DFT results

| compound | space group | theory | net spin moment [μ_B/atom] |
|---|---|---|---|
| PNH2Br3 | P-1 | r²SCAN+D4 | 0.00 |